DFT results

atomic N adsorbed on Ru(0001), with a quarter layer of O in hcp hollows (2×2), coverage of 0.99 × 10¹⁴ cm⁻²; vdW-DF2 (remark: not checked against measurements); energy of adsorption, negative when adsorption is favorable -5.07 eV; adsorption energy referenced to half a gas-phase N2 molecule 0.05 eV
dichloro(tetramethylethylenediamine)cobalt adsorbed on α-cristobalite SiO2(101) with 4.9 single silanols per nm², intact molecule, surface coverage 0.61 nm^-2; ωB97M-V//r2SCAN+rVV10 (remark: the same calculation in r2SCAN+rVV10 missed its lab check); energy of adsorption, negative when adsorption is favorable -1.29 eV